With r²SCAN+rVV10, we obtain for the reaction SiHCl* → SiCl* + H* (decomposition of an adsorbed fragment; the group's H moves to a surface Si atom that is two bonds from its site) bridging the two atoms of one dimer (Si and Si) on otherwise adsorbate-free Si(001)-(2×1) (2.36 nm² simulation cell) (remark: the path was followed in a higher electronic state) a H–Si distance for the bond formed in the reaction, in the product of 1.49 Å.